Calculated properties

With r2SCAN meta-GGA, we obtain for Li9Si2Ge in Immm a density of electronic states g(E) within roughly 0.4 eV on either side of the Fermi level of 0.321 states/eV per atom and a formation energy referenced to the Fm3̄m phases of Li₃Ge and Li₃Si of -0.033 meV atom⁻¹.
Calculations on a neutral H interstitial in Cu5AlP in P4/mmm (28-atom cell) with r2SCAN meta-GGA yield a density of electronic states g(E) within roughly 0.4 eV on either side of the Fermi level of 0.265 states/eV per atom.
With r2SCAN meta-GGA, we obtain for a Cd_Sn center in Y₄Zn₃Sn in R3̄m (25% Cd) a density of electronic states g(E) within roughly 0.4 eV on either side of the Fermi level of 0.648 states/eV per atom.
Calculations on a W_Ti center (site 1 of 2) in gamma-Ti₃O₅ (16.7% W) with LDA (VWN) yield a density of electronic states g(E) within roughly 0.4 eV on either side of the Fermi level of 0.463 states/eV per atom.
Calculations on Mn₃Al₉Ga in Cc (far pair) with r2SCAN meta-GGA yield a density of electronic states g(E) within roughly 0.4 eV on either side of the Fermi level of 0.394 states/eV per atom, a spin polarisation in the vicinity of the Fermi level of -14.29 %, a total magnetization of the cell of 10.76 μB, a maximum site-projected spin moment of 2.165 μB and a pair interaction energy (negative = attractive) of 0.008 eV.
With r2SCAN meta-GGA, we obtain for a Ge_Ga center in Ti₄NiGaN₂ in P6̄m2 (1 in 4) a density of electronic states g(E) within roughly 0.4 eV on either side of the Fermi level of 0.565 states/eV per atom.
With r2SCAN meta-GGA, we obtain for an Ag_Cu center (site 2 of 2) in Cu₃SbTe₄ in I4̄2m (1 in 12) a density of electronic states g(E) within roughly 0.4 eV on either side of the Fermi level of 0.367 states/eV per atom.
With optB88-vdW, we obtain for a Rh_Ir center in Mg₄IrZn in I4/m (1 in 10) a density of electronic states g(E) within roughly 0.4 eV on either side of the Fermi level of 0.422 states/eV per atom.